DFT results

SrZrSb2 (R-3m) / r2SCAN+rVV10 / theoretical VBM–CBM gap 0.00 eV
magnesium iron hydride (No. 225) / HSE06 / theoretical VBM–CBM gap 4.25 eV
YMg₂Ir (No. 62) / r2SCAN / theoretical VBM–CBM gap 0.00 eV
Ca3Sn2O7 (Cmc21) / GW (G0W0 from r2SCAN) / theoretical VBM–CBM gap 5.07 eV
K₂BeO₂ (No. 14) / HSE06 / theoretical VBM–CBM gap 4.64 eV
CsCuMnCl₅ (No. 15) / HSE06 / theoretical VBM–CBM gap 1.37 eV
RbLiUCl₆ (No. 163) / HSE06 / theoretical VBM–CBM gap 3.31 eV
Na₂Li₂NpO₄ (No. 12) / r2SCAN+U / theoretical VBM–CBM gap 2.22 eV